First-principles data

HBr adsorption on the bare alpha-quartz SiO2(0001) slab capped by siloxane bridges (not dissociated, surface concentration 0.70E14 cm-2) was studied in ωB97M-V//r²SCAN+rVV10 (remark: not checked against measurements), where its ΔE_ads (negative means binding) equals -0.21 eV.